SrBi<sub>2</sub>O<sub>6</sub> (P6<sub>3</sub>/mcm), neutral missing oxygen atom (V<sub>O</sub>), 36-atom simulation cell by r2SCAN meta-GGA -> largest shift of a host atom 0.509 Å
Zr<sub>4</sub>RhGa (I422), (100) facet, 13.3 Å thin film by DFT-LDA (remark: doubtful: it includes the strain energy of another functional's geometry) -> surface energy 2.20 J/m²
Ti<sub>8</sub>Ni<sub>2</sub>CuAg (I4/mmm) by r2SCAN meta-GGA -> density of states within about 0.4 eV of the Fermi level 0.694 states/eV per atom, shear modulus (Hill average) 55.87 GPa, Young's modulus (Hill average) 147.7 GPa, energy of mixing from Ti4NiCu and Ti4NiAg in the P4/mmm structure 12.83 meV/atom, Poisson's ratio (Hill average) 0.322, longitudinal speed of sound in a polycrystal 5.921 km/s
BaCo<sub>2</sub>Ge<sub>2</sub> (I4/mmm), (100) facet, 5.9 Å thin film by HSE06 hybrid DFT -> work function 3.29 eV
HfPdAu<sub>2</sub> (Pmmn) by HSE06 hybrid DFT -> density of states within about 0.2 eV of the Fermi level 0.301 states/eV per atom
NaPbIrH<sub>6</sub> (F-43m), (110) facet, 5.2 Å thin film by HISS -> ionization potential 5.60 eV
Pd<sub>4</sub>Al<sub>7</sub>Co (Fd-3m), distant pair by vdW-DF -> density of states within about 0.4 eV of the Fermi level 0.569 states/eV per atom, spin polarisation near the Fermi level -34.44 %, net spin moment of the cell 2.533 μB, largest spin moment on one atom 1.472 μB
Hf5ZrN5 (C2/m), neutral O interstitial, 44-atom cell by r2SCAN meta-GGA -> density of states within about 0.4 eV of the Fermi level 0.329 states/eV per atom